Formula  Symmetry  Case  Functional  Formation enthalpy [eV]
Ca4AuGa3  Pmm2  neutral Au-on-Ga antisite (site 2 of 3), 32-atom cell, from the pure elements  DFT-r2SCAN  -0.4
rhombohedral SrCa₂Mg₉  R3̄m, no. 166  neutral Sr-on-Mg antisite defect (site 2 of 3), 48 atoms per supercell, pure elements as reference  DFT-r2SCAN  0.8